Relaxed structures from a DFT study of Y(MeCp)3 adsorbed on bare Cu(111)

They can include metastable forms and reference structures, such as a clean host or a free molecule. Learned potentials proposed many of the starting structures, and made any amorphous part.

A slab (C18Cu108H21Y), relaxed in r2SCAN+rVV10 with the first 54 atoms held:
148
Lattice="13.0813 0 0 -6.5407 11.3288 0 0 0 30" pbc="T T F"
Cu 2.907 0 5
Cu 7.267 0 5
Cu 11.628 0 5
Cu 0.727 1.259 5
Cu 5.087 1.259 5
Cu 9.448 1.259 5
Cu -1.454 2.518 5
Cu 2.907 2.518 5
Cu 7.267 2.518 5
Cu 0.727 3.776 5
Cu 5.087 3.776 5
Cu 9.448 3.776 5
Cu -1.454 5.035 5
Cu 2.907 5.035 5
Cu 7.267 5.035 5
Cu -3.634 6.294 5
Cu 0.727 6.294 5
Cu 5.087 6.294 5
Cu -1.454 7.553 5
Cu 2.907 7.553 5
Cu 7.267 7.553 5
Cu -3.634 8.811 5
Cu 0.727 8.811 5
Cu 5.087 8.811 5
Cu -5.814 10.07 5
Cu -1.454 10.07 5
Cu 2.907 10.07 5
Cu 1.454 0 7.056
Cu 5.814 0 7.056
Cu 10.174 0 7.056
Cu -0.727 1.259 7.056
Cu 3.634 1.259 7.056
Cu 7.994 1.259 7.056
Cu 1.454 2.518 7.056
Cu 5.814 2.518 7.056
Cu 10.174 2.518 7.056
Cu -0.727 3.776 7.056
Cu 3.634 3.776 7.056
Cu 7.994 3.776 7.056
Cu -2.907 5.035 7.056
Cu 1.454 5.035 7.056
Cu 5.814 5.035 7.056
Cu -0.727 6.294 7.056
Cu 3.634 6.294 7.056
Cu 7.994 6.294 7.056
Cu -2.907 7.553 7.056
Cu 1.454 7.553 7.056
Cu 5.814 7.553 7.056
Cu -5.087 8.811 7.056
Cu -0.727 8.811 7.056
Cu 3.634 8.811 7.056
Cu -2.907 10.07 7.056
Cu 1.454 10.07 7.056
Cu 5.814 10.07 7.056
Cu 2.175 1.246 9.101
Cu 6.537 1.237 9.115
Cu 10.898 1.247 9.097
Cu -0.004 2.503 9.099
Cu 4.353 2.507 9.094
Cu 8.714 2.509 9.094
Cu 2.173 3.763 9.101
Cu 6.529 3.769 9.09
Cu 10.895 3.764 9.098
Cu -0.01 5.017 9.1
Cu 4.35 5.025 9.099
Cu 8.712 5.025 9.096
Cu -2.19 6.277 9.101
Cu 2.167 6.277 9.092
Cu 6.532 6.285 9.099
Cu -0.012 7.531 9.086
Cu 4.355 7.54 9.093
Cu 8.713 7.54 9.101
Cu -2.189 8.793 9.093
Cu 2.178 8.807 9.107
Cu 6.536 8.801 9.095
Cu -4.365 10.056 9.101
Cu -0.003 10.066 9.108
Cu 4.341 10.058 9.119
Cu -2.19 11.316 9.095
Cu 2.172 11.314 9.14
Cu 6.537 11.315 9.096
Cu 0.72 1.241 11.142
Cu 5.061 1.243 11.129
Cu 9.465 1.288 11.125
Cu -1.449 2.514 11.14
Cu 2.894 2.498 11.141
Cu 7.254 2.52 11.109
Cu 0.719 3.758 11.143
Cu 5.072 3.76 11.133
Cu 9.443 3.779 11.135
Cu -1.462 5.019 11.146
Cu 2.896 5.01 11.143
Cu 7.256 5.024 11.135
Cu 0.715 6.266 11.14
Cu 5.079 6.27 11.142
Cu 9.437 6.278 11.143
Cu -1.471 7.529 11.142
Cu 2.905 7.506 11.113
Cu 7.259 7.533 11.142
Cu -3.648 8.791 11.144
Cu 0.692 8.757 11.089
Cu 5.089 8.779 11.127
Cu -1.487 10.044 11.121
Cu 7.258 10.05 11.14
Cu -3.648 11.309 11.144
Cu 5.092 11.318 11.127
Cu 2.898 10.043 11.203
Cu 0.706 11.313 11.2
H 2.109 9.041 13.362
H 7.477 2.913 13.488
C 2.189 10.113 13.497
H 0.041 10.779 13.509
C 1.09 11.032 13.597
H 4.364 10.407 13.918
C 3.362 10.816 13.888
C 8.136 0.951 14.061
H -0.041 8.34 14.126
C 9.537 0.816 14.188
H 6.266 1.971 14.349
C 7.335 2.186 14.303
H -1.96 10.149 14.377
H 10.216 1.598 14.493
H 7.637 2.695 15.222
C 0.075 8.512 15.189
C -1.879 10.192 15.466
H 1.758 7.157 15.73
H -1.824 11.246 15.758
H -2.817 9.802 15.87
C 1.028 7.896 16.032
C -0.715 9.39 15.96
Y 1.754 10.455 16.103
H 11.305 0.244 16.732
H 9.421 2.156 16.762
C 10.381 0.219 17.291
C 9.387 1.22 17.3
C 0.807 8.365 17.348
C -0.253 9.299 17.303
H 6.731 2.161 17.664
H -0.681 9.819 18.148
C 8.34 0.811 18.168
H 1.351 8.06 18.229
C 3.413 10.507 18.152
H 3.959 9.601 18.376
C 7.121 1.605 18.519
C 2.169 10.886 18.704
H 6.322 0.964 18.897
H 7.345 2.338 19.299
H 1.581 10.309 19.401

A slab (C18Cu108H21Y), relaxed in r2SCAN+rVV10 with the first 54 atoms held:
148
Lattice="13.0813 0 0 -6.5407 11.3288 0 0 0 30" pbc="T T F"
Cu 2.907 0 5
Cu 7.267 0 5
Cu 11.628 0 5
Cu 0.727 1.259 5
Cu 5.087 1.259 5
Cu 9.448 1.259 5
Cu -1.454 2.518 5
Cu 2.907 2.518 5
Cu 7.267 2.518 5
Cu 0.727 3.776 5
Cu 5.087 3.776 5
Cu 9.448 3.776 5
Cu -1.454 5.035 5
Cu 2.907 5.035 5
Cu 7.267 5.035 5
Cu -3.634 6.294 5
Cu 0.727 6.294 5
Cu 5.087 6.294 5
Cu -1.454 7.553 5
Cu 2.907 7.553 5
Cu 7.267 7.553 5
Cu -3.634 8.811 5
Cu 0.727 8.811 5
Cu 5.087 8.811 5
Cu -5.814 10.07 5
Cu -1.454 10.07 5
Cu 2.907 10.07 5
Cu 1.454 0 7.056
Cu 5.814 0 7.056
Cu 10.174 0 7.056
Cu -0.727 1.259 7.056
Cu 3.634 1.259 7.056
Cu 7.994 1.259 7.056
Cu 1.454 2.518 7.056
Cu 5.814 2.518 7.056
Cu 10.174 2.518 7.056
Cu -0.727 3.776 7.056
Cu 3.634 3.776 7.056
Cu 7.994 3.776 7.056
Cu -2.907 5.035 7.056
Cu 1.454 5.035 7.056
Cu 5.814 5.035 7.056
Cu -0.727 6.294 7.056
Cu 3.634 6.294 7.056
Cu 7.994 6.294 7.056
Cu -2.907 7.553 7.056
Cu 1.454 7.553 7.056
Cu 5.814 7.553 7.056
Cu -5.087 8.811 7.056
Cu -0.727 8.811 7.056
Cu 3.634 8.811 7.056
Cu -2.907 10.07 7.056
Cu 1.454 10.07 7.056
Cu 5.814 10.07 7.056
Cu 2.171 1.243 9.097
Cu 6.533 1.244 9.101
Cu 10.889 1.241 9.095
Cu -0.01 2.501 9.095
Cu 4.355 2.505 9.096
Cu 8.713 2.498 9.094
Cu 2.173 3.761 9.094
Cu 6.536 3.761 9.099
Cu 10.899 3.769 9.114
Cu -0.009 5.029 9.145
Cu 4.359 5.023 9.09
Cu 8.711 5.017 9.091
Cu -2.185 6.271 9.107
Cu 2.163 6.283 9.114
Cu 6.537 6.281 9.1
Cu -0.001 7.534 9.11
Cu 4.357 7.539 9.093
Cu 8.712 7.544 9.092
Cu -2.189 8.8 9.094
Cu 2.176 8.801 9.094
Cu 6.533 8.798 9.101
Cu -4.371 10.06 9.099
Cu -0.011 10.062 9.093
Cu 4.352 10.055 9.101
Cu -2.19 11.319 9.099
Cu 2.171 11.313 9.102
Cu 6.529 11.313 9.098
Cu 0.719 1.222 11.137
Cu 5.078 1.236 11.141
Cu 9.435 1.238 11.142
Cu 2.906 2.483 11.131
Cu 7.254 2.495 11.142
Cu 11.614 2.478 11.126
Cu 0.732 3.717 11.127
Cu 9.417 3.749 11.124
Cu 5.082 3.752 11.134
Cu 2.915 5.008 11.108
Cu 7.249 5.013 11.142
Cu 5.079 6.276 11.136
Cu 9.404 6.276 11.112
Cu 2.915 7.549 11.126
Cu 7.25 7.535 11.143
Cu -1.479 7.555 11.102
Cu -3.652 8.795 11.138
Cu 0.726 8.826 11.118
Cu 5.079 8.795 11.143
Cu 7.255 10.048 11.141
Cu -1.465 10.056 11.14
Cu 2.9 10.057 11.148
Cu -3.644 11.306 11.142
Cu 0.717 11.316 11.147
Cu 5.075 11.306 11.143
Cu -1.481 5.003 11.19
Cu 0.737 6.295 11.206
H -1.572 6.973 13.309
H 3.042 4.476 13.433
C -0.867 6.16 13.448
C 0.546 6.294 13.625
H 1.103 7.221 13.595
H -2.209 4.394 13.748
C -1.211 4.811 13.747
C -0.016 4.125 14.077
C 1.062 5.034 14.052
H 0.05 3.081 14.343
H -0.663 8.923 14.275
C 2.491 4.735 14.353
H 1.969 9.002 14.704
H 3.006 5.598 14.784
H 2.594 3.883 15.027
C -0.684 8.655 15.324
H -2.853 8.319 15.709
C 1.853 8.921 15.787
Y -0.466 6.048 16.085
C -1.836 8.328 16.077
H 2.576 8.184 16.151
C 0.445 8.581 16.165
H 2.146 9.885 16.212
H -1.765 3.066 16.451
H 0.916 3.103 16.635
C -1.177 3.713 17.086
C 0.23 3.737 17.177
C -1.426 8.084 17.409
C -0.02 8.222 17.461
H 2.725 4.911 17.77
C -1.684 4.683 17.985
C 0.606 4.719 18.131
H -2.728 4.9 18.165
H -2.074 7.837 18.236
H 0.598 8.121 18.342
C 2.001 5.025 18.581
C -0.585 5.284 18.638
H 2.084 6.04 18.971
H 2.31 4.345 19.38
H -0.639 6.061 19.386
